| compound | symmetry | case | method | remark | result |
|---|---|---|---|---|---|
| Pd2Au2Al | I4/mmm | In substituting for Al, 1 in 5 | r²SCAN | - | density of states within about 0.4 eV of the Fermi level 0.293 states/eV per atom |
| famatinite Cu3SbS4 | I-42m | In substituting for Sb, 1 in 4 | r²SCAN | - | density of states within about 0.4 eV of the Fermi level 0.388 states/eV per atom |
| InAlTe3 | R3m | Sn substituting for Al, 1 in 7 | LDA | - | density of states within about 0.4 eV of the Fermi level 0.321 states/eV per atom |
| Sc9NbGe6 | P-31m | far pair | BEEF-vdW | doubtful: the average over energy may be far from the value at the Fermi level itself, and can even change the other way | density of states within about 0.4 eV of the Fermi level 0.727 states/eV per atom |
| monoclinic lithium cuprate | No. 12 | Cd-on-Li substitution (Cd_Li), 1 in every 12 substituted | PBEsol | - | density of states within about 0.4 eV of the Fermi level 0.210 states/eV per atom; spin polarisation near the Fermi level -56.39 %; net spin moment of the cell 4.989 μB; largest spin moment on one atom 0.521 μB |
| tetragonal Fe₂AlSi | No. 123 | Co-on-Fe substitution (Co_Fe), 1 in every 16 substituted | SOGGA | - | density of states within about 0.4 eV of the Fermi level 0.814 states/eV per atom |
| L12 VRh₃ | - | - | v2-sregTM | - | density of states within about 0.4 eV of the Fermi level 0.720 states/eV per atom |
| orthorhombic ZrNiGe | No. 62 | - | r2SCAN+rVV10 | - | density of states within about 0.4 eV of the Fermi level 0.427 states/eV per atom |
| rhombohedral PtCu₆ | No. 166 | neutral missing Cu atom (v_Cu) (site 1 of 3), 28 atoms/cell | PBEsol | - | density of states within about 0.4 eV of the Fermi level 0.326 states/eV per atom |
| Mg2YCu2Ge2 | R-3m | In substituting for Ge, 1 in 8 | PBEsol | - | density of states within about 0.4 eV of the Fermi level 0.244 states/eV per atom |
| trigonal MgZrPd | No. 157 | Nb-on-Zr substitution (Nb_Zr), 1 in every 9 substituted | HISS | - | density of states within about 0.4 eV of the Fermi level 0.613 states/eV per atom |
| K8Na3Tl13 | R-3m | neutral Tl vacancy (next to 5 K, 1 Na and 6 Tl), 24-atom cell | PBEsol | doubtful: the average over energy may be far from the value at the Fermi level itself, and can even change the other way | density of states within about 0.4 eV of the Fermi level 0.421 states/eV per atom |
| Ta5NbRh2 | P-4m2 | Ti substituting for Nb, 1 in 4 | optB88-vdW | - | density of states within about 0.4 eV of the Fermi level 0.704 states/eV per atom |
| cubic PdAl₂ | No. 225 | - | r²SCAN | - | density of states within about 0.4 eV of the Fermi level 0.367 states/eV per atom |
| WC-type zirconium monotelluride | - | Ta-on-Zr substitution (Ta_Zr), 1 in every 18 substituted | PBEsol | - | density of states within about 0.4 eV of the Fermi level 0.343 states/eV per atom |
| LaIr2SiGe | I212121 | - | SOGGA | - | density of states within about 0.4 eV of the Fermi level 0.545 states/eV per atom |
| hexagonal CaIn₃ | No. 194 | neutral Ca-on-In antisite (Ca_In), 24 atoms/cell | PBEsol | - | density of states within about 0.4 eV of the Fermi level 0.511 states/eV per atom |
| tetragonal Y₂Ge₂Bi | No. 127 | neutral missing Y atom (v_Y), 30 atoms/cell | HSE06 | - | density of states within about 0.4 eV of the Fermi level 0.380 states/eV per atom |
| SrRh2Ga2 | Cmme | Al substituting for Ga (4-fold site), 1 in 12 | PBEsol | - | density of states within about 0.4 eV of the Fermi level 0.409 states/eV per atom |
| rhombohedral Au₂In₂SnBi | No. 160 | neutral Bi-on-In antisite (Bi_In) (4-fold site), 24 atoms/cell | PBEsol | - | density of states within about 0.4 eV of the Fermi level 0.412 states/eV per atom |
| tetragonal Mg₂Pt₄AlSi₃ | No. 115 | neutral Al-on-Mg antisite (Al_Mg), 40 atoms/cell | HSE06 | - | density of states within about 0.4 eV of the Fermi level 0.332 states/eV per atom |
| Ag6Sn5 | C2/c | neutral Ag interstitial, 44-atom cell | r2SCAN+D3(BJ)-ATM | - | density of states within about 0.4 eV of the Fermi level 0.347 states/eV per atom |
| hexagonal Zr₅Si₃N | No. 193 | Hf-on-Zr substitution (Hf_Zr) (8-fold site), 1 in every 20 substituted | AM05 | - | density of states within about 0.4 eV of the Fermi level 0.447 states/eV per atom |
| ZrSnPt3Se10 | P3m1 | Br substituting for Se (site 7 of 10), 1 in 30 | r2SCAN+rVV10 | - | density of states within about 0.4 eV of the Fermi level 0.232 states/eV per atom |